formula & symmetry & case & functional & calculated bandgap [eV] \\
\hline
Cs2ZnSi & Cmcm, orthorhombic & (001)-plane biaxial strain: -3%, cell clamped out of plane & PBEsol & 0.44 \\
YAgSeTe & R-3m, rhombohedral & fixed LaAgSeTe cell & r2SCAN0 & 3.24 \\